* Ge1 Mn1 Ti6 (space group Pmmn): DFT-r2SCAN ρ 5.47 g/cm^3, energy relative to competing phases 104 meV per atom, cohesive energy 4.58 eV/atom, DOS at E$_{F}$ 0.46 per eV per atom